First-principles data

Mn1 Pt2 Se6, neutral vacant Se site (Va_Se) (next to 1 Mn and 2 Pt) in a sheet, 27 atoms per supercell, pure elements as reference / r2SCAN / formation energy E_f: 1.74 eV
RbTiSe2 [C2/c] / r2SCAN / E_f: -1.44 eV atom⁻¹
Au7 Cu1 In2 Sb2 [C2/m, no. 12] / PBEsol / density of states within about 0.4 eV of the Fermi energy: 0.382 states/eV per atom
Cu1 Hf1 Ti1, (110) slab, roughly 11 angstroms thick / optPBE-vdW / WF: 4.16 eV
LaRuSn3 [I4mm], (100) surface, 7.1 Å film / r2SCAN+SOC / WF: 4.09 eV
ZrTiI4 [Cm], sheet, 1 layer / TM / calculated smallest direct gap: 0.408 eV
ScGeSe [P4/nmm], neutral Se vacancy, 24-atom cell, from the pure elements / PET-MAD-S 1.6 (machine-learned potential) / formation energy E_f: 2.72 eV
Ca3 Fe1 N3 [Cmcm, no. 63] / HSE06 / magnetic moment per atom: 0.43 μB/atom
(110)-oriented Rh5 Si1 Zn4 surface [P4/mmm, no. 123], 6.2 Å thick layer / r2SCAN / WF: 4.89 eV
Ni1 Pt8 [I4/mmm, no. 139] / MEAM (force field) / bulk modulus B: 277 GPa
(10-10)-oriented As1 Ba3 Na3 Sb2 surface [P-62m, no. 189], 14.4 Å thick layer / BEEF-vdW / VBM depth below vacuum: 3.11 eV
Cd1 Hg1 Te4 Zn2 [Pmm2, no. 25] / HLE16 / calculated largest E_g near the Fermi energy: 1.206 eV / calculated energy gap between occupied and unoccupied states: 1.206 eV
Ni1 Si1 Ta1 [P-62m, no. 189] / HISS / density of states within about 0.2 eV of the Fermi energy: 0.389 states/eV per atom
La1 Ni1 O3 [R-3c, no. 167], Ni-site Bi (Bi_Ni), 1-in-8 replacement / r2SCAN / a: 5.525 angstrom / lattice parameter c: 13.29 angstrom / doped-site bond distance d_avg, averaged over the 6 nearest neighbours: 2.133 angstrom / change in average atomic volume: 5.273 %
MgAs2, (001) film, about 8 Å thick, with Sb for the outermost As / HSE06 / electron affinity (EA): 3.27 eV
Al1 Co1 Mn1 [P4/nmm, no. 129] / r2SCAN / density of states within about 0.4 eV of the Fermi energy: 0.733 states/eV per atom / spin polarisation in the vicinity of the Fermi level: -23.41 % / largest local spin magnetic moment μ_spin: 1.652 μ_B
Al3 Cu1 Ti2 [P63/mmc, no. 194] / SevenNet-0 (machine-learned potential) / mean atomic volume: 15.4 Å3/atom
(11-20)-oriented Ag1 Au1 Pd1 Sn1 surface [P3m1, no. 156], 7.7 Å thick layer / HSE03 / WF: 4.32 eV
(11-20)-oriented ordered Mg0.25Zn0.75Rh surface [R-3m, no. 166], 4.2 Å thick layer / HSE06 (remark: doubtful: it includes the strain energy of another functional's geometry) / surface energy per unit area: 1.75 J/m^2
Br2 Co1 O3 Sb2 [P-1, no. 2] / vdW-DF2 (remark: not the ground state) / magnetic moment per atom: 0.38 μB/atom
Co2 Nb1 Pt1 [P4/mmm, no. 123], neutral vacant Co site (Va_Co), 32 atoms per supercell, pure elements as reference / r2SCAN+rVV10 / formation energy E_f: 1.82 eV
lakargiite (calcium zirconate), Zr-site Sr (Sr_Zr), 1-in-8 replacement / r2SCAN / substitutional energy: 8.57 eV
(110)-oriented Ag13 In2 surface [P-1, no. 2], 7.8 Å thick layer / PBEsol / surface energy per unit area: 1.14 J/m^2
B2 Co1 La1 Ru1 [I-4m2, no. 119], neutral vacant La site (Va_La), 25-atom supercell / r2SCAN / density of states within about 0.4 eV of the Fermi energy: 0.475 states/eV per atom
(010)-oriented Bi1 In1 S2 surface [C2/m, no. 12], 7.4 Å thick layer / PBEsol / surface energy per unit area: 0.31 J/m^2
Hf2 S2 Se4 Zr1 [P3m1, no. 156], neutral Zr antisite on the Hf site (Zr_Hf) (next to 3 S and 3 Se), 36-atom supercell / rev-vdW-DF2 / calculated largest E_g near the Fermi energy: 0.220 eV / calculated energy gap between occupied and unoccupied states: 0.220 eV
Pt3 Se6 Ta1 Te2 [P3m1, no. 156], neutral Te antisite on the Pt site (Te_Pt) (site 3 of 3), 36 atoms per supercell, pure elements as reference / mBEEF (remark: doubtful: it includes the strain energy of another functional's geometry) / formation energy E_f: 2.16 eV
ordered Hg0.25Zn0.75Te [Pmm2, no. 25], neutral Te self-interstitial (Te_i), 32 atoms per supercell, pure elements as reference / PBEsol / formation energy E_f: 2.16 eV
F1 Ga1 S1, Ga-site Sn (Sn_Ga) in a sheet, 1-in-12 replacement / PBEsol (remark: doubtful) / electron affinity (EA): 5.90 eV
FeCo3Pt [P21/m], (010) surface, 5.4 Å film / EV93 / density of states within about 0.2 eV of the Fermi energy: 1.122 states/eV per atom / spin polarisation in the vicinity of the Fermi level: -66.88 % / largest local spin magnetic moment μ_spin: 3.067 μ_B
As4 Ga4 Hg1 S1 [R3m, no. 160] / HLE17 / electron band mass: 0.03 m0
In1 Pd1 [C2/m, no. 12], neutral Pd antisite on the In site (Pd_In) (next to 5 In and 6 Pd), In-rich limit, 30-atom supercell / MACE-MPA-0 (machine-learned potential) / formation energy E_f: 1.75 eV